{"formula": "ZnBr2", "sg": "I41/acd", "xc": "OFR2", "calculated least direct gap [eV]": 3.41}